crystal	symmetry	case	method	remark	result
(110) HfNbIn surface	I4mm, No. 107	22.6 Å thick film	GGA-PBEsol	-	specific surface energy 1.83 J/m2
SnGeTa2O6	C2, No. 5	-	r²SCAN	-	calculated bandgap energy 0.00 eV
MgIr8	I4/mmm	-	GGA-PBEsol	-	density of states N(E) averaged over approximately E_F ± 0.2 eV 0.968 states/eV per atom; Hill shear modulus 185.4 GPa; polycrystalline Young's modulus (Hill) 464.9 GPa; elastic stiffness c11 567.1 GPa; elastic stiffness c12 161.1 GPa; elastic stiffness c13 208.1 GPa
Cd2HgTe3	Pmn21	(100) surface, 9.2 Å film	r²SCAN	-	ionization potential (IP) 5.41 eV
In3Ga5P7Sb	Pm, No. 6	-	HSE	-	calculated width of the largest electronic gap close to E_F 0.302 eV; calculated energy separation between the highest filled and lowest empty states 0.302 eV
OsInO4	P2_1/c, No. 14	-	GGA-PBEsol	doubtful	reflectance at 589 nm 21.39 %; optical constant n at 589 nm 2.683; imaginary refractive index (589 nm) 0.296; optical constant n at 193 nm 1.844; imaginary refractive index (193 nm) 1.069
Y5Ga4	C2/m	-	HSE	-	calculated bandgap energy 0.00 eV
(010) Bi2Te2Se surface	P2_1/m, No. 11	8.7 Å thick film	TM	doubtful: the cells may differ in a second way, such as a distortion that only some of them made, so their differences needn't come from the stated change	ionization potential (IP) 5.35 eV
(010) Zn5SSe2Te2 surface	Cm, No. 8	6.1 Å thick film	r2SCAN+D3(BJ)-ATM+SOC	doubtful: it includes the strain energy of another functional's geometry	specific surface energy 0.48 J/m2
LaPtSn	P31m, No. 157	V_Sn× defect, 27-atom supercell, elemental reference states	HSE	doubtful: it includes the strain energy of another functional's geometry	formation energy E_f 2.29 eV
Fe3Ni	R-3m, No. 166	V_Fe× defect, Ni-rich environment, 32 atoms per supercell	GGA-PBEsol	-	formation energy E_f 1.93 eV
La2Rh4ZnGe3	C222, No. 21	Sn_Ge defect (4-fold site), on 1 of 9 sublattice sites	rev-vdW-DF2	-	density of states N(E) averaged over approximately E_F ± 0.4 eV 0.614 states/eV per atom
half-Heusler LiZnAs	F-43m	(110) surface, 8.3 Å film	r2SCAN+D3(BJ)	-	specific surface energy 0.79 J/m2
zinc-blende HgS	-	-	rVV10	-	calculated energy separation between the highest filled and lowest empty states 0.000 eV
VRh	Cmmm, No. 65	-	r²SCAN	-	unit cell dimension a 5.730 Å; unit-cell parameter b 6.692 Å; c lattice constant 2.792 Å; density 9.546 g/cm3; average nearest-neighbour interatomic distance 2.480 Å; closest atom–atom distance 2.330 Å
Cs2NbBr2I4	I4/mmm, No. 139	Ta_Nb defect, on 1 of 4 sublattice sites	vdW-DF-C09	-	density of states N(E) averaged over approximately E_F ± 0.4 eV 0.762 states/eV per atom